Calculated properties

We ran r2SCAN on Ir2S3 (space group R-3c, rhombohedral) and found that its vibrational free energy at 50 K is 51 meV/atom, its vibrational free energy at 100 K is 50 meV/atom, its vibrational free energy at 200 K is 39 meV/atom, its vibrational free energy at 298 K is 19 meV/atom, its vibrational free energy at 600 K is -80 meV/atom and its vibrational free energy at 1000 K is -268 meV/atom.
We ran r2SCAN on Er2Cu(SO4)2(TeO3)2 (space group P-1, triclinic) and found that its vibrational free energy at 50 K is 79 meV/atom, its vibrational free energy at 100 K is 77 meV/atom, its vibrational free energy at 200 K is 67 meV/atom, its vibrational free energy at 298 K is 50 meV/atom, its vibrational free energy at 600 K is -36 meV/atom and its vibrational free energy at 1000 K is -203 meV/atom.